When an O vacancy–NH complex near the amorphous SiO<sub>2</sub>/amorphous InGaZnO<sub>4</sub> interface (model 2) (1.3 Å into the a-InGaZnO<sub>4</sub> from interface 2) is calculated with r²SCAN (remark: one site in one model; the glass itself may hold the carrier; includes a wider rearrangement of the stack; its depth differs with its charge; the same calculation in HSE06 missed its lab check), the transition level above valence band of amorphous InGaZnO4 (+2/0) is 0.52 eV.